Calculated properties

formula & symmetry & case & functional & remark & result \\
\hline
clean AlN(000-1)-2×2 with Al adatoms & - & reaction NH2N(CH3)2(g) → NH2* + N(CH3)2* (dissociative adsorption; NH2 goes to the N rest atom and N(CH3)2 to the Al adatom) at an adatom and the nearest rest atom (bare Al and bare N), 1.00 nm² cell & rev-vdW-DF2//r2SCAN+rVV10 & r2SCAN+rVV10 missed its lab check on barriers; a state may be no true minimum & ΔE‡_rev 1.43 eV \\
amorphous In-Zn-O with In:Zn = 1:2 & - & O atom (bonded to 2 In and 1 Zn; to 3 In and 1 Zn without the defect; 3.18 Å from the defect) at interstitial H (charge -1; as a hydroxyl; nearest metals Zn at 2.4 Å, Zn at 2.5 Å, In at 2.9 Å, Zn at 3.0 Å and In at 3.1 Å) & LAK on r2SCAN geometries & such values missed their lab check; a learned potential made the glass; it may ionize in a larger cell; metals trap two of the electrons, and in HSE06 such forms are almost never as stable as charge +1; includes a lasting rearrangement of the glass & electric quadrupole coupling constant C_Q of the O-17 nucleus 2.39 MHz \\
amorphous Ga-Zn-O with Ga:Zn = 1:2 & - & Ga atom (bonded to 4 O; 3.47 Å from the defect) at an O vacancy (charge 0; the missing O was bonded to 1 Ga and 2 Zn; nearest metals Zn at 1.3 Å, Ga at 1.6 Å, Zn at 1.7 Å, Zn at 3.4 Å and Ga at 3.5 Å) & LAK on r2SCAN geometries & such values missed their lab check; a learned potential made the glass & ⁷¹Ga quadrupole coupling constant (C_Q) -17.5 MHz \\
bare Co(0001) & - & surface Co atom (bonded to 9 Co, and to 2 Si of the adsorbate; 0.1 Å above the adsorbate-free surface's top heavy atom) beside intact adsorbed Si2H6, coverage 1.19 per nm² & r2SCAN ΔSCF on r2SCAN+rVV10 geometries & its lab check passed, but had no case like this; partly dissociated, with a bond stretched by over 18%; its calibration, in a metal, may not carry over; at best metastable, as a reacted form is lower; about the mean of a spin-split line & Co 2p3/2 BE (vs. E$_{F}$, one-point calibration to experiment) 778.49 eV \\
gaseous Ru(cod) & - & name: (1,5-cyclooctadiene)ruthenium & binary-encounter-Bethe (BEB) theory on G0W0 levels//ωB97X-D3(BJ) & not checked against measurements & total electron-impact ionization cross section at 8 eV 0.546 Å²; total electron-impact ionization cross section at 10 eV 2.28 Å²; total electron-impact ionization cross section at 12 eV 4.40 Å²; total electron-impact ionization cross section at 15 eV 8.52 Å²; total electron-impact ionization cross section at 20 eV 15.3 Å²; total electron-impact ionization cross section at 30 eV 24.3 Å² \\
reaction 72/5 CuAl(s) + [Al(N(CH3)2)3]2(g) → 8/5 Cu9Al4(s) + Al4C3(s) + 6 AlN(s) + 9 CH4(g) & - & - & rev-vdW-DF2 & this method missed its lab check, putting depositions too far uphill & reaction energy (electronic) -17.94 eV; ΔG at 200 °C with each gas at 1 bar -23.33 eV; ΔG at 300 °C with each gas at 1 bar -24.26 eV; ΔG at 400 °C with each gas at 1 bar -25.19 eV \\
amorphous In-Zn-O with In:Zn = 2:1 & - & O atom (bonded to 4 In; 3.65 Å from the defect) at an O vacancy holding one H (charge -1; as H on metal; the missing O was bonded to 3 In and 1 Zn; nearest metals In at 1.9 Å, In at 2.1 Å, In at 2.6 Å, Zn at 2.7 Å and In at 2.9 Å) & HSE06 on r2SCAN geometries & such values missed their lab check; a learned potential made the glass; it may ionize in a larger cell; metals trap two of the electrons, and in HSE06 such forms are almost never as stable as charge +1 & electric quadrupole coupling constant C_Q of the O-17 nucleus 1.82 MHz \\
indium gallium zinc oxide & R3m, #160 & strontium atom occupying a gallium lattice site (Sr$_{\mathrm{Ga}}$), ordered host, 1×10²⁰ defects per cm³ in charge state -1, excluding free-carrier scattering & HSE06 (partly with r2SCAN force constants) + T-matrix and Boltzmann transport & the same calculation in r2SCAN missed its lab check on dopants that give free carriers; the real, disordered material conducts heat much less well & mean rate of pure mass-difference scattering of phonons by defects at 0.5 THz 0.00037 ns⁻¹; mean rate of pure mass-difference scattering of phonons by defects at 1 THz 0.0060 ns⁻¹; mean rate of pure mass-difference scattering of phonons by defects at 1.5 THz 0.036 ns⁻¹; mean rate of pure mass-difference scattering of phonons by defects at 2 THz 0.098 ns⁻¹; mean rate of pure mass-difference scattering of phonons by defects at 3 THz 0.17 ns⁻¹; mean rate of pure mass-difference scattering of phonons by defects at 4 THz 2.0 ns⁻¹ \\
shorted capacitor of wurtzite Al0.67Sc0.33N (0001) on Pt(111) and under Ti(0001) & - & 8 cation planes thick, ordered alloy with zigzag chains of the rarer cation, fcc Pt and hcp Ti strained to fit the film, single domain, polarized away from the top interface, planes counted from the interface that the polarization points away from & r2SCAN+rVV10 & not checked against measurements; an electrode reconstructed; an interface reacted & cation–anion polar displacement along the film normal in cation plane 1 2.45 angstrom; cation–anion polar displacement along the film normal in cation plane 2 0.53 angstrom; cation–anion polar displacement along the film normal in cation plane 3 0.55 angstrom; cation–anion polar displacement along the film normal in cation plane 4 0.54 angstrom; cation–anion polar displacement along the film normal in cation plane 5 0.54 angstrom; cation–anion polar displacement along the film normal in cation plane 6 0.54 angstrom \\
transition state of the gas-phase protolysis YCp3 + HCOOH → Y(HCOO)Cp2 + CpH & - & along the singlet reaction coordinate & ωB97X-D3(BJ) & - & magnitude of ν$_{imag}$ 1377 cm^-1; Hirshfeld partial charge summed over the first reactant's atoms 0.08 e \\
OH⁻ cleavage of the Si-O bond in SiH(GeH$_{3}$)$_{2}$-OH, a cluster model of SiGe, in aqueous solution & - & 3 extra explicit H2O, [etchant] = 1 M, associative pathway & PBE0-D3(BJ)/SMD//B3LYP-D4 & this method missed its lab check; the change with temperature is unreliable & log10 of the pseudo-first-order Eyring rate constant per bond in s⁻¹ at 80 °C and 1 mol/L etchant 3.4 \\
zircon (ZrSiO$_{4}$) & - & pair made of a fluorine atom occupying an oxygen lattice site and a fluorine atom occupying an oxygen lattice site (F$_{\mathrm{O}}$–F$_{\mathrm{O}}$), charge +1, spin 1/2, about C2 symmetry, nucleus: O with 1 Si at 1.61 Å and 2 Zr at 2.14 to 2.20 Å, 2.14 Å from the atom with the most spin, mean of 2 alike & DD-PBE0 on HSE06 geometries & this charge is never the stable one & ¹⁷O isotropic hyperfine coupling constant 5.87 MHz; ¹⁷O anisotropic hfi parameter (A∥ − a)/2 -3.06 MHz; local spin population from Voronoi analysis 0.047 electrons \\
ZnO (wurtzite), Be content 25% of cation sites & - & (0001)-oriented film at +1% epitaxial strain, biaxial, one Zn$_{36}$Be$_{12}$O$_{48}$ special quasirandom structure, uniform switching through the hexagonal layered (h-BN-type) phase & r2SCAN+rVV10 & - & volume per cation site at the transition state 20.56 Å3; c/a ratio at the transition state 1.564; calculated bandgap (at the transition state) 2.1 eV \\
F-43m GaAs with [Y_Ga] = 1.4×10²¹ cm⁻³ (6.25% of Ga sites) & - & regularly spaced neutral dopants, constrained to the pristine r2SCAN cell, no SO coupling & r2SCAN & not checked against measurements & mean energy of the lowest Y d manifold in the conduction band above the VB edge 2.38 eV; low-energy edge of the lowest yttrium d level in the conduction band above the valence-band edge 1.68 eV; maximum energy of the lowest Y d-derived band within the conduction band above E$_{VBM}$ 3.04 eV; fractional occupation of the lowest Y d level in the CB 0.0 %; percentage of the lowest Y d level in the conduction band residing on Y 36 % \\
BaTiO$_{3}$ in the perovskite structure with 1 La and 1 Sc substituting for Ba and Ti, respectively, per 8 f.u. & - & one SQS realization, zero-stress geometry, s.g. R3m & r2SCAN+rVV10 & not checked against measurements & average distance from Ba to its bonded neighbors 2.841 angstrom; minimum bond length around Ba 2.762 angstrom; effective co-ordination number of barium 11.9; Δr$_{max}$(Ba) from the ideal site 0.09 angstrom; average distance from La to its bonded neighbors 2.716 angstrom; minimum bond length around La 2.567 angstrom \\
amorphous In-Zn-O with In:Zn = 1:3 & - & O atom (bonded to 4 Zn; 2.85 Å from the defect) at interstitial H (charge +1; as a hydroxyl; nearest metals Zn at 2.3 Å, In at 2.5 Å, In at 2.5 Å, In at 2.7 Å and In at 2.8 Å) & HSE06 on r2SCAN geometries & such values missed their lab check; a learned potential made the glass & electric quadrupole coupling constant C_Q of the O-17 nucleus -1.56 MHz \\
bare (111)-oriented aluminum surface & - & surface Al atom (bonded to 6 Al, and to Cl of the adsorbate; 0.3 Å above the adsorbate-free surface's top heavy atom) beside the adsorbed product of the step TaCl5 → TaCl4* + Cl*, surface coverage 0.91 nm⁻² & r2SCAN on r2SCAN+rVV10 geometries & the product may have lower forms & Bader effective charge of aluminum in the ground state 0.84 e; Bader charge on core-ionised Al, counting the hole's positive charge -0.40 e \\
ordered Hf$_{0.5}$Zr$_{0.5}$O$_{2}$ & Pc, #7 & pair made of an yttrium atom occupying a zirconium lattice site and a tungsten atom occupying a hafnium lattice site (Y$_{\mathrm{Zr}}$–W$_{\mathrm{Hf}}$), polar orthorhombic phase, Hf and Zr in alternate (001) planes, charge -1, spin 1, about C1 symmetry, nucleus: O with 1 W at 2.10 Å, 2 Zr at 2.15 to 2.30 Å and 1 Hf at 2.22 Å, 2.1 Å from the atom with the most spin & PBEsol on HSE06 geometries & the sign means little, as η is near 1 & ¹⁷O quadrupole coupling constant -1.46 MHz \\
bare (111)-oriented iridium surface & - & ordered monolayer of the thiol C11H24OS (R-SH → RS* + ½ H2, R = 11-hydroxyundecyl), molecules packed at 3.93 per nm², 1 to a cell & rev-vdW-DF2 & not checked against measurements & substrate workfunction (WF) before SAM deposition 5.78 eV \\
NbSi2 & P6222 & Ti migration by the vacancy mechanism, on Nb's site, paired with a vacancy of Nb & RPBE on r2SCAN geometries & not checked against measurements & E$_{b}$(solute–vacancy), with E$_{b}$ > 0 for attraction 0.03 eV \\
single cobalt adatom on Ta(110) whose surface layer is a quarter Zn & - & - & transition-state theory on PBEsol with r2SCAN+rVV10's prefactor & not checked against measurements; functionals disagree on its spin; the added element's arrangement is assumed; the prefactor is assumed, and may be tenfold off & rate per path of the adatom exchange mechanism with a surface-layer atom at 25 °C 2.9 s⁻¹; rate per path of the adatom exchange mechanism with a surface-layer atom at 100 °C 860 s⁻¹; rate per path of the adatom exchange mechanism with a surface-layer atom at 250 °C 560000 s⁻¹; rate per path of the adatom exchange mechanism with a surface-layer atom at 400 °C 2e+07 s⁻¹ \\
amorphous In-Ga-O with In:Ga = 1:2 & - & O atom (bonded to 1 In and 2 Ga; 2.75 Å from the defect) at an O vacancy holding one H (charge +1; as H on metal; the missing O was bonded to 3 Ga; nearest metals Ga at 1.7 Å, Ga at 1.9 Å, Ga at 2.2 Å, In at 3.2 Å and Ga at 3.7 Å) & r2SCAN & not checked against measurements; a learned potential made the glass; includes a lasting rearrangement of the glass; without the cell's charged background, about 0.2 eV higher per unit of positive charge; with the core hole its sign may differ & initial-state O 1s core-level binding energy shift relative to the O average in the defect-free film -0.37 eV; ΔE$_{B}$(O 1s, initial state) with respect to the same site in the defect-free cell -0.33 eV \\
bare, unpassivated (001) surface of the monoclinic polymorph of HfO$_{2}$ & - & O atom (bonded to C, and to Hf of the surface) of intact adsorbed Mo(CO)6, surface coverage 0.95 nm⁻² & PBEsol ΔSCF on r2SCAN+rVV10 geometries & its lab check passed, but had no case like this; the surface is metastable, as it has a lower form; a bond of the surface opens & BE(O 1s) relative to E$_{vac}$ of the surface prior to adsorption (single-line experimental calibration) 538.57 eV; binding energy offset of the oxygen 1s photoemission peak from the substrate's own peak 2.38 eV \\
a-HfO$_{2}$ on a-InGa$_{3}$Zn$_{2}$O$_{8}$ & - & O atom (bonded to 1 Ga at 1.82 Å and 2 Zn at 1.84 to 1.93 Å; 4.4 Å from the defect's centre; 1.3 Å into the amorphous InGa3Zn2O8 from the interface) at an O vacancy with added N (charge -1; 1.0 Å into the amorphous HfO2 from the interface) in a stack & PBEsol ΔSCF on HSE06 geometries & atoms' shifts narrowly missed their lab check; one small model of the interface & O 1s BE shift vs. the same atom without the defect -0.11 eV; initial-state contribution to the O 1s core-level shift relative to the same atom without the defect -0.12 eV; core-hole screening contribution to the O 1s shift with respect to the same atom in the absence of the defect 0.01 eV \\